Simulation summary

1. Ga₃As₂Sb (space group R3, no. 146), neutral point defect Vac_Ga (site 4 of 4), cell size N_atoms = 24: DFT-r2SCAN (remark: doubtful: the moment doesn't fit the electron count, so bands are partly filled on this k-mesh) total spin moment m_s of the cell 1.522 μ_B, largest single-site spin moment (m_max) 0.168 μ_B
2. Zr₂TaRh(110) surface (space group P4/mmm, no. 123), 4.6 Å thick film: r2SCAN+rVV10 γ_surf 2.0 J/m^2
3. BeZnS₂ (space group Pmn2₁, no. 31): DFT-PBEsol (remark: without LO-TO splitting) highest optical phonon frequency at Γ 588 cm⁻¹
4. Ba₃SrN₂FBr (space group Pm, no. 6): DFT-PBEsol ΔH_mix relative to Ba₄N₂FBr (R-3m) and Sr₄N₂FBr (R-3m) 5.912 meV/atom